First-principles data

Within HISS, an O vacancy with added NH near the a-ZrO₂/a-Al₂O₃ interface (0.1 Å into the amorphous Al2O3 from interface 1) (remark: one site in one model; shallow levels aren't counted) is found to have a stable charge state at the VBM of amorphous ZrO₂ of 2 e and a stable defect charge for the Fermi level at the bottom of the conduction band of amorphous ZrO₂ of 0.00 e.